{"formula": "Ba4N2HI", "sg": "R-3m", "case": "+1.5% uniaxial strain along [0001]", "xc": "r²SCANh", "theoretical min. direct gap [eV]": 2.062}
{"formula": "Al3P2As", "sg": "P3m1", "case": "at 2 GPa", "xc": "N12-SX", "theoretical min. direct gap [eV]": 3.395}
{"formula": "Cu4Hg2SiGeS8", "sg": "Pm", "case": "uniaxial strain ∥ [100]: +1%, transverse dimensions constant", "xc": "CAM-B3LYP", "theoretical min. direct gap [eV]": 4.249}
{"formula": "RaAuSeF", "sg": "P4/nmm", "xc": "B1WC", "theoretical min. direct gap [eV]": 1.111}
{"formula": "AgCdInS3", "sg": "Cm", "xc": "HISS+SOC", "theoretical min. direct gap [eV]": 1.801}
{"formula": "ThSeF2", "sg": "Pmmn", "xc": "MS0", "theoretical min. direct gap [eV]": 2.529}
{"formula": "LaSO", "sg": "I4/mmm", "xc": "PBEsol0", "theoretical min. direct gap [eV]": 3.643}
{"formula": "Ca2NH", "sg": "P-3m1", "xc": "DD-r²SCANH", "theoretical min. direct gap [eV]": 3.204}
{"formula": "Pb3Sn3S4Se2", "sg": "P3m1", "xc": "B3PW91", "theoretical min. direct gap [eV]": 0.874}
{"formula": "SrScCuTe3", "sg": "Cmcm", "xc": "LDA", "remark": "doubtful: the gap is so narrow that the bands may be crossed or inverted", "theoretical min. direct gap [eV]": 0.303}
{"formula": "LiCu3TiTe4", "sg": "P-43m", "case": "+3% biaxial strain in the (111) plane", "xc": "HSE06", "theoretical min. direct gap [eV]": 2.100, "energy difference ΔE with respect to the unstrained lattice [meV per atom]": 8.089, "mean in-plane stress σ∥ (positive = tensile) [GPa]": 1.669}
{"formula": "Ag2PAsO6", "sg": "P-1", "xc": "AM05", "theoretical min. direct gap [eV]": 0.993}
{"formula": "KHCl2", "sg": "I4/mcm", "case": "constrained to the KHBr2 lattice", "xc": "r2SCAN", "theoretical min. direct gap [eV]": 5.843}
{"formula": "beta-BeO", "xc": "HSE06", "theoretical min. direct gap [eV]": 9.192, "experiment": "BeO (P63mc): band gap = 10.6 eV"}
{"formula": "Ba2CuO2F", "sg": "R-3m", "case": "(0001)-plane biaxial strain: +1%", "xc": "AM05", "theoretical min. direct gap [eV]": 2.260}
{"formula": "chalcopyrite LiInS2", "sg": "I-42d", "xc": "r2SCAN", "theoretical min. direct gap [eV]": 2.707, "experiment": "LiInS2 (Pna21): band gap = 3.59 eV (298 K)"}